Simulation summary

Calculations on the reaction Si-O + HBr → Si-Br + H-O of one molecule with one Si-O bond in a-MgSiO3 (at one 1.61 Å bond picked as typical, with the attacked Si bonded to 4 O, and the leaving O to 1 Si and 2 Mg at angles of 112° and 125° to the bond) with PBE0-D3(BJ) on r²SCAN+rVV10 geometries (remark: a learned potential made the glass; the molecule splits at another bond first) yield a computed gap of the cell at Γ (in the product) of 6.46 eV.

With PBE0-D3(BJ) on r²SCAN+rVV10 geometries, we obtain for the reaction Si-O + H2S → Si-SH + H-O of one molecule with one Si-O bond in a-Si2N2O (at one 1.64 Å bond picked as typical, with the attacked Si bonded to 1 O and 3 N, and the leaving O to 2 Si at an angle of 133° to the bond) (remark: a learned potential made the glass; the attacked bond doesn't fully break) a computed gap of the cell at Γ (at the transition state) of 5.06 eV and a computed gap of the cell at Γ (in the product) of 5.03 eV.